Task: estimate the r2SCAN+rVV10 result for the etch step (*O)3ZrF + HF(g) → (*O)2ZrF2···*OH (HF adding across the Zr-O back bond; Zr in place of the reacting Si atom) on (101) surface of α-cristobalite SiO$_2$ with a single-silanol density of 4.9 nm⁻² (lateral cell size: 1.63 nm²).
Answer: Zr-F distance at the transition state (a bond that the reaction forms) 2.25 Å, O-H distance at the transition state (a bond that the reaction forms) 1.35 Å and scissile F–H bond length in the transition structure 1.06 Å